First-principles data

When orthorhombic Li3MgGe in Cmcm is calculated with r2SCAN+rVV10, the net magnetic moment μ is 0.00 μ_B/atom.